BHfIr6Zr (F-43m, No. 216), (001) biaxial strain, ε = +1.5% by r2SCAN => N(E) within ~0.2 eV of E_F 0.379 states/eV per atom, ΔE vs. the undeformed cell 10.37 meV/atom, average of the two in-plane principal stresses (tension taken as positive) 7.312 GPa
FeIr2PdTi2Tl2 (P-4m2, No. 115) by PBEsol+SOC => N(E) within ~0.2 eV of E_F 0.467 states/eV per atom
CuPo2Rb2 (Ibam, No. 72), (001) biaxial strain, ε = +1.5% by LDA => N(E) within ~0.2 eV of E_F 0.913 states/eV per atom
Fe3Mn2NiPt2 (Pmm2, No. 25) by r2SCAN (remark: not the ground state) => N(E) within ~0.2 eV of E_F 0.570 states/eV per atom, spin polarization ratio near the Fermi energy -47.84 %, largest atomic spin magnetic moment 3.927 μB
FeInRh2 (P4/mmm, No. 123) by SCAN+rVV10 => N(E) within ~0.2 eV of E_F 0.618 states/eV per atom, Fermi-surface average of v_F 2.972 10⁵ m/s, spin polarization ratio near the Fermi energy -49.36 %, largest atomic spin magnetic moment 3.388 μB
Bi5InTa3 (P6/mmm, No. 191) by LAK => N(E) within ~0.2 eV of E_F 0.511 states/eV per atom
ordered Hf0.5Zr0.5IrCoIn (P-4m2, No. 115), (001) biaxial strain, ε = -2.4% by PBEsol => N(E) within ~0.2 eV of E_F 0.558 states/eV per atom, spin polarization ratio near the Fermi energy 14.47 %, largest atomic spin magnetic moment 0.727 μB, MAE (positive for easy axis) -0.071 meV/atom, MCA energy density (+ easy axis, − easy plane) -0.723 MJ/m³, orbital part of the moment on the most strongly magnetic element 0.014 μB
BiIn (P4/nmm, No. 129) by HSE06 (remark: doubtful: the k-mesh, or the interpolation on it, may be too coarse) => N(E) within ~0.2 eV of E_F 0.113 states/eV per atom
CuFeHf3 (Fmmm, No. 69) by r2SCAN => N(E) within ~0.2 eV of E_F 0.831 states/eV per atom
CrMn2S6Si (R3, No. 146), lattice parameters set to Mn2CrGeS6 values by HSE06 => N(E) within ~0.2 eV of E_F 0.209 states/eV per atom, spin polarization ratio near the Fermi energy 100 %, largest atomic spin magnetic moment 4.370 μB
Sn3Ga (Pm-3m) by LDA => N(E) within ~0.2 eV of E_F 0.552 states/eV per atom
Co4Ti3V (P4/mmm, No. 123) by PBEsol => N(E) within ~0.2 eV of E_F 1.110 states/eV per atom, spin polarization ratio near the Fermi energy 28.48 %, largest atomic spin magnetic moment 1.054 μB
Cr2Ru (P-3m1) by r²SCAN+rVV10 (remark: doubtful) => N(E) within ~0.2 eV of E_F 0.992 states/eV per atom, spin polarization ratio near the Fermi energy 84.13 %, largest atomic spin magnetic moment 2.613 μB
AuTa3 (Cmmm, No. 65), pressurized to 8 GPa by r2SCAN => N(E) within ~0.2 eV of E_F 0.715 states/eV per atom, Fermi-surface average of v_F 4.364 10⁵ m/s, G_VRH 67.93 GPa, E_VRH 186.0 GPa, Poisson's ratio (Hill) 0.369, isotropic aggregate V_P 4.263 km s⁻¹
AuTa6V2 (Immm, No. 71) by PBEsol => N(E) within ~0.2 eV of E_F 0.881 states/eV per atom, G_VRH 68.27 GPa, E_VRH 184.7 GPa, Poisson's ratio (Hill) 0.353, isotropic aggregate V_P 4.418 km s⁻¹, transverse sound velocity v_t of the polycrystalline aggregate 2.107 km s⁻¹
Ag2CaGe (Fm-3m, No. 225) by OFR2 => N(E) within ~0.2 eV of E_F 0.210 states/eV per atom, Fermi-surface average of v_F 8.553 10⁵ m/s
Fe5Mn2Zn (I4/mmm, No. 139) by PBEsol (remark: doubtful) => N(E) within ~0.2 eV of E_F 0.948 states/eV per atom, spin polarization ratio near the Fermi energy -5.22 %, G_VRH 105.3 GPa, E_VRH 266.8 GPa, elastic tensor component C11 271.4 GPa, elastic tensor component C12 177.2 GPa
Cu2MgPd5 (I4/mmm, No. 139) by r²SCAN+rVV10 => N(E) within ~0.2 eV of E_F 0.838 states/eV per atom
LaPbPd6 (P4/mmm, No. 123) by HSE06 => N(E) within ~0.2 eV of E_F 0.190 states/eV per atom
BiCu3InSn3 (Pmm2, No. 25) by PBEsol (remark: doubtful: the k-mesh, or the interpolation on it, may be too coarse) => N(E) within ~0.2 eV of E_F 0.365 states/eV per atom
Cr2GaC MAX phase (P63/mmc) by optB88-vdW => N(E) within ~0.2 eV of E_F 0.835 states/eV per atom
N3OSTi4 (Cm, No. 8), (001) biaxial strain, ε = -0.8% by PBEsol => N(E) within ~0.2 eV of E_F 0.382 states/eV per atom, ΔE vs. the undeformed cell 2.028 meV/atom, average of the two in-plane principal stresses (tension taken as positive) -3.506 GPa
Nb4Au (Fmmm) by r2SCAN => N(E) within ~0.2 eV of E_F 0.880 states/eV per atom
Ca2Ga4Na (Immm, No. 71), (100) biaxial strain, ε = -1.5% by PBEsol => N(E) within ~0.2 eV of E_F 0.444 states/eV per atom, average of the two in-plane principal stresses (tension taken as positive) -1.361 GPa
CoIn4La2Ru3 (P-4m2, No. 115) by HSE12s => N(E) within ~0.2 eV of E_F 0.387 states/eV per atom
CSi4 (Imm2), +3% biaxial strain in the (001) plane by GFN1-xTB (tight binding) (remark: doubtful: the k-mesh, or the interpolation on it, may be too coarse) => N(E) within ~0.2 eV of E_F 0.042 states/eV per atom
L11 CuPt (R-3m, No. 166), uniaxial strain ε = -1% along [11-20] by r²SCAN+rVV10 => N(E) within ~0.2 eV of E_F 0.388 states/eV per atom, Fermi-surface average of v_F 8.086 10⁵ m/s
Mo4WAl (C2/m), -1% biaxial strain in the (001) plane by HSEsol+SOC => N(E) within ~0.2 eV of E_F 0.399 states/eV per atom
CoIrLaO6 (P312, No. 149), pressurized to 8 GPa by LDA+SOC => N(E) within ~0.2 eV of E_F 0.742 states/eV per atom, largest atomic spin magnetic moment 0.179 μB, largest magnitude of the atomic orbital moment μ_L 0.045 μB
IrMn2 (C2/m, No. 12), pressurized to 9 GPa by LDA => N(E) within ~0.2 eV of E_F 0.963 states/eV per atom
CoNi2Ga (P4/mmm), -2% biaxial strain in the (001) plane by LDA (VWN) => N(E) within ~0.2 eV of E_F 1.176 states/eV per atom, Fermi-surface average of v_F 2.008 10⁵ m/s, spin polarization ratio near the Fermi energy -61.20 %, largest atomic spin magnetic moment 1.147 μB
Ru4IrCoSi2 (P-4m2) by BLYP => N(E) within ~0.2 eV of E_F 1.129 states/eV per atom, spin polarization ratio near the Fermi energy -15.80 %, largest atomic spin magnetic moment 0.984 μB